Calculated properties

r2SCAN with HSE06 band edges gives F vacancy in CaF2 (Fm-3m) a donor level (+/0) above Ev of 7.44 eV, a donor level (+/0) below Ec of 2.01 eV, an acceptor level (0/−) above Ev of 8.55 eV and an acceptor level (0/−) below Ec of 0.90 eV.
r2SCAN with HSE06 band edges gives F on O's site in Ba3Bi2(PO4)4 (C2/c) (site 8f at 0.07 0.09 0.05) a donor level (+/0) above Ev of 3.90 eV and a donor level (+/0) below Ec of 1.64 eV.
HSE06 predicts that a samarium dopant on a zinc site in LiNbO3-type ZnGeO3 (remark: 4f levels left out) has a donor level (+/0) above Ev of 3.67 eV and a donor level (+/0) below Ec of 0.01 eV.
r2SCAN with HSE06 band edges gives a lanthanum dopant on a strontium site in SrGa2O4 (P21/c) (4e Wyckoff site, (x, y, z) = (0.2, 0.15, 0.2)) a donor level (+/0) above Ev of 4.49 eV and a donor level (+/0) below Ec of 0.04 eV.
HSE06 predicts that a nitrogen dopant on a sulfur site in perovskite SrHfS3 (4c position, (x, y, z) = (0.48, 0.25, 0.59)) has a transition level (3+/−) above Ev of 0.52 eV and a transition level (3+/−) below Ec of 1.81 eV.
DD-RSH-CAM gives interstitial cobalt in 2H-AlN (remark: further charges may be stable) a double donor level (2+/+) above Ev of 2.88 eV, a double donor level (2+/+) below Ec of 3.59 eV, a transition level (+/2−) above Ev of 6.31 eV and a transition level (+/2−) below Ec of 0.16 eV.
r²SCAN predicts that the magnesium-titanium pair (Mg(In)–Ti(In)) in bixbyite In2O3 (Ia-3) has a donor level (+/0) above Ev of -0.05 eV.
r2SCAN with HSE06 band edges gives interstitial lithium in Ag2O3 (Fdd2) a donor level (+/0) above Ev of 1.68 eV and a donor level (+/0) below Ec of 0.07 eV.
r2SCAN with HSE06 band edges gives interstitial lead in tetragonal PbTeO3 (remark: further charges may be stable) a transition level (4+/2+) above Ev of 1.08 eV, a transition level (4+/2+) below Ec of 2.74 eV, a transition level (2+/0) above Ev of 2.85 eV, a transition level (2+/0) below Ec of 0.97 eV, an acceptor level (0/−) above Ev of 2.90 eV and an acceptor level (0/−) below Ec of 0.92 eV.
r2SCAN with HSE06 band edges predicts that Al on C's site in Y4C7 (P21/c) (site 2a at 0 0 0) (remark: further charges may be stable) has a triple donor level (3+/2+) above Ev of 0.25 eV, a triple donor level (3+/2+) below Ec of 0.05 eV, a double donor level (2+/+) above Ev of 0.28 eV and a double donor level (2+/+) below Ec of 0.02 eV.
HSE06 predicts that a vacant germanium site in PdGeSeS2 (C2/m) (remark: further charges may be stable) has a transition level (2+/0) above Ev of 0.74 eV, a transition level (2+/0) below Ec of 1.30 eV, an acceptor level (0/−) above Ev of 1.23 eV, an acceptor level (0/−) below Ec of 0.81 eV, a double acceptor level (−/2−) above Ev of 1.27 eV and a double acceptor level (−/2−) below Ec of 0.77 eV.
HSE06 predicts that C on P's site next to C on P's site in zinc-blende InP (F-43m) has a transition level (2+/2−) above Ev of 0.81 eV and a transition level (2+/2−) below Ec of 0.54 eV.
HSE06 gives a germanium dopant on a phosphorus site in ZnP4 (P41212) (Wyckoff position 8b at (0.07, 0.68, 0.8)) an acceptor level (0/−) above Ev of 0.01 eV and an acceptor level (0/−) below Ec of 1.54 eV.
HSE06 gives an oxygen dopant on a nitrogen site in ordered Ga0.75Al0.25N (P-43m) a donor level (+/0) above Ev of 3.59 eV and a donor level (+/0) below Ec of 0.04 eV.
HSE06 predicts that niobium on the yttrium site in tetragonal YNbO4 has a double donor level (2+/+) above Ev of 3.32 eV, a double donor level (2+/+) below Ec of 2.13 eV, a donor level (+/0) above Ev of 4.10 eV and a donor level (+/0) below Ec of 1.36 eV.
r2SCAN with HSE06 band edges gives P on N's site in β-Ge3N4 (P63/m) (site 6h at 0.33 0.3 0.25) a double donor level (2+/+) above Ev of 0.02 eV, a double donor level (2+/+) below Ec of 3.68 eV, a donor level (+/0) above Ev of 1.03 eV and a donor level (+/0) below Ec of 2.67 eV.